DFT results

RbNbSe2 [P63/mmc] by r²SCAN -> electron band mass 0.86 m₀
RbAg3Se2 [C2/m] by r2SCAN+rVV10 -> electron band mass 0.17 m₀